Calculated properties

GGA-PBEsol predicts that the (11-20) face of R8 Ge (17.5 Å film, hydrogen-capped) (remark: doubtful: it includes the strain energy of another functional's geometry) has an E_surf with the bulk solid and H2 molecules as reference states of 0.471 J/m^2.

revPBE gives the (100) face of ordered Si0.5Ge0.5 (Iba2) (10.2 Å film, hydrogen-capped) (remark: doubtful: it includes the strain energy of another functional's geometry) an E_surf with the bulk solid and H2 molecules as reference states of 0.217 J/m^2.

RPBE predicts that the (110) surface of Si (Ia-3) (14.1 Å film, hydrogen-capped) (remark: doubtful: it includes the strain energy of another functional's geometry) has an E_surf with the bulk solid and H2 molecules as reference states of 0.139 J/m^2.

r²SCAN predicts that the (110) surface of 3C-SiC (F-43m) (4.6 Å film, hydrogen-capped) has an E_surf with the bulk solid and H2 molecules as reference states of -0.066 J/m^2.

revPBE predicts that the (11-20) face of Si3GeSn2 (P3m1) (8.4 Å film, hydrogen-capped) (remark: doubtful: it includes the strain energy of another functional's geometry) has an E_surf with the bulk solid and H2 molecules as reference states of 0.155 J/m^2.

DFT-LDA predicts that the (11-20) face of SnSi2Ge3 (P3m1) (6.2 Å film, hydrogen-capped) (remark: doubtful: it includes the strain energy of another functional's geometry) has an E_surf with the bulk solid and H2 molecules as reference states of 0.067 J/m^2.

PET-OMAD-S (machine-learned potential) predicts that the (0001) face of hexagonal diamond Sn (P6_3/mmc) (15.1 Å film, hydrogen-capped) has an E_surf with the bulk solid and H2 molecules as reference states of 0.412 J/m^2.

LDA+SOC predicts that the (110) face of zinc-blende Sn0.5Ge0.5 (10.8 Å film, hydrogen-capped) (remark: doubtful: it includes the strain energy of another functional's geometry) has an E_surf with the bulk solid and H2 molecules as reference states of 0.402 J/m^2.

DFT-LDA predicts that the (100) face of Ge2Si (Pmn2_1) (3.9 Å film, hydrogen-capped) has an E_surf with the bulk solid and H2 molecules as reference states of 0.215 J/m^2.

GGA-PBEsol predicts that the (110) face of zinc-blende Si0.5Sn0.5 (12.7 Å film, hydrogen-capped) has an E_surf with the bulk solid and H2 molecules as reference states of 0.318 J/m^2.

GGA-PBEsol predicts that the (11-20) surface of SnGe3 (R3m) (8.4 Å film, hydrogen-capped) has an E_surf with the bulk solid and H2 molecules as reference states of 0.356 J/m^2.